Calculations on In4Hf2SnO12 (P1) with HSE06 hybrid DFT yield an onset of strong absorption (10 per μm) of 4.983 eV, a reflectance at 589 nm of 11.21 %, a refractive index at 589 nm of 2.007, an extinction coefficient at 589 nm of 0.000, a refractive index at 193 nm of 2.369 and an extinction coefficient at 193 nm of 0.542.